Ta-W-Mo compound Ta3WMo2 (P4/mmm) by vdW-DF3-opt1 => electronic DOS in a window of about ±0.2 eV centered on the Fermi energy 0.647 states/eV per atom
titanium ruthenium carbide (TiRu3C) (Pm-3m) by MACE-MPA-0 (machine-learned potential) => bulk elastic modulus 286 GPa
Cr-Ir-Rh compound Cr4Ir3Rh (I4/mmm) by DFT-HSE06 (remark: doubtful: the cell and its end members may not have kept one structure) => mixing energy relative to CrRh and CrIr in the P4/mmm structure -6.806 meV/atom
ordered Sc0.5In0.5N (R3m) by r²SCANh => calculated band gap 2.2 eV
sodium scandium sulfide (NaScS2) (P-3m1) by GW (G0W0 from HSE06) => calculated E_g (direct) 4.597 eV
TaSi3Ge4 (R3m) by DFT-PBEsol (remark: without LO-TO splitting) => top zone-centre optical mode 395 1/cm
V-Pd compound V2Pd (Fmmm) by DFT-PBEsol => bulk elastic modulus 213 GPa
lead manganese fluoride (PbMnF6) (R-3m) by DFT-r2SCAN => net magnetic moment μ 0.4 μB per atom